When CdO₃Sn₂ (space group P4/nmm, #129) (at the lattice parameters of Sn₂ZnO₃) is calculated with DFT (LDA), the theoretical band gap is 0.00 eV.
We ran GFN1-xTB (tight binding) on GeSi5N8 (space group I-4) (+1.5% biaxial strain in the (100) plane) and found that its theoretical band gap is 3.45 eV.
We ran revPBE+D3(BJ) on BGaNP (space group P6̄m2, #187) (under uniaxial strain of +2.4% in the [112̄0] direction) (remark: doubtful: the gap is so narrow that the bands may be crossed or inverted) and found that its theoretical band gap is 0.05 eV.
When cadmium(II) sulfide (space group P6₃/mmc, #194) (under uniaxial strain of +1% in the [112̄0] direction) is calculated with DFT-r2SCAN, the theoretical band gap is 1.13 eV. When unstrained CdS (wurtzite, P63mc) is measured, the band gap is 2.41 eV (300 K).
We ran DFT-r2SCAN on MgO₂Zn (space group Pmc2₁, #26) and found that its theoretical band gap is 2.65 eV. Experiment gives Mg0.5Zn0.5O (alloy) a band gap of 4.5 eV (film).
We ran DFT-PBE on Cu₂O₆P₂Sr (space group I4/mcm, #140) and found that its theoretical band gap is 0.00 eV.
We ran PBE0@PBE on In2AlP2As (space group P3m1) (on the lattice of Ga2AlP2As) and found that its theoretical band gap is 2.08 eV.
We ran DFT-r2SCAN on PtNi3Ge2Si2 (space group Pm) (+1.5% biaxial strain in the (001) plane) and found that its theoretical band gap is 0.00 eV.
When SiTi (space group I4̄m2, #119) is calculated with WC, the theoretical band gap is 0.00 eV. Measurements on SiTi (Pnma) find a band gap of 0 eV (metallic, no gap).
When As₄OSe (space group Pc, #7) (at 2 gigapascals) is calculated with r²SCAN+D3(BJ), the theoretical band gap is 0.00 eV.
When Mo₇Rh₃ (space group P3m1, #156) (at the lattice parameters of Ru₇Rh₃) is calculated with DFT-PBE, the theoretical band gap is 0.00 eV.
We ran rSCAN on AsB₂P (space group R3m, #160) and found that its theoretical band gap is 1.23 eV.